Computed values

## non-crystalline InGaZnO4 formed by cooling at 270 kelvin per picosecond, O atom (bonded to 3 In and 1 Ga; 3.41 Å from the defect) at an O vacancy (charge +2; the missing O was bonded to 2 In and 1 Ga; nearest metals In at 2.6 Å, In at 2.6 Å, Zn at 2.8 Å, In at 2.9 Å and Ga at 3.1 Å)
r2SCAN results
remark: such values missed their lab check; a learned potential made the glass
quadrupole coupling C_Q of ¹⁷O: 1.89 MHz
field-gradient asymmetry η: 0.70